{"compound": "Mg8GeSi3O16", "space_group": "P-4m2", "method": "G0W0 with spin-orbit coupling", "computed band gap [eV]": 7.96}
{"compound": "Pd3Hg5Te", "space_group": "Pnma", "method": "HSE06", "computed band gap [eV]": 0.00}
{"compound": "Mn3 Pb1", "space_group": "Cmcm", "method": "r2SCAN", "computed band gap [eV]": 0.00}
{"compound": "B2 In3 Ir12 Ta1", "space_group": "Pn3̄m", "method": "HSE06", "computed band gap [eV]": 0.00}